Simulation summary

r2SCAN gives tetragonal Mn₂Sr₂OSe₂F₂ [I4/mmm] a mean combined spin moment of each Mn atom and the polarization it induces of 5 Bohr magnetons.